bare Ru(0001) versus methylated amorphous SiO2 (SiOCH model) with 2.8 Si-CH3 per nm² and 1.4 OH per nm², initial uptake of bis(ethylcyclopentadienyl)ruthenium after the inhibitor N,N-dimethylaniline (100 Pa; a full layer wherever it stays), precursor partial pressure 10 Pa by transition-state theory on optB88-vdW//r2SCAN+rVV10 (no better than guessing on published processes) (remark: r2SCAN+rVV10 missed its lab check on sticking probabilities; first steps on ideal surfaces, not a film's selectivity; one patch of a glass that a learned potential made; the slab may have a lower form; this approach missed its lab check on selectivity; uptake on Ru(0001) is rough; uptake on SiOCH may be too high) → log10 of the ratio of the uptake rate on Ru(0001) to that on SiOCH at 250 °C 3.8, log10 of the ratio of the uptake rate on Ru(0001) to that on SiOCH at 350 °C 2.3